First-principles data

With r²SCAN, we obtain for VNiZn (space group I4mm, #107) a closest Ni–Zn contact distance of 2.52 angstrom and a closest V–Ni contact distance of 2.53 angstrom.
Calculations on Sc4HfRh5 (space group P4/mmm, #123) with r²SCAN yield a CIE 1976 lightness of 71, a CIELAB a* of 8, a b* coordinate in CIELAB colour space of 15 and a C* (CIELAB color) of 17.
With r2SCAN+U+rVV10, we obtain for CsNiBr3 (space group P63/mmc) a second-order elastic constant C11 of 36.2 GPa, a second-order elastic constant C12 of 12.1 GPa, a second-order elastic constant C13 of 7.5 GPa, a second-order elastic constant C33 of 55.2 GPa and a second-order elastic constant C44 of 6.2 GPa.
With r²SCAN, we obtain for MgSc3Zr2N6 (space group C2/m, #12) an unscreened Drude plasma energy of 4.06 eV, an unscreened plasma energy (minimum over polarisation directions) of 3.41 eV, an energy of the lowest plasmon mode of 1.55 eV, an interband absorption edge of 2.46 eV, a width of the transparent window on the high-energy side of the plasmon of 0.91 eV and a solar absorptance αs (opaque) of 60 %.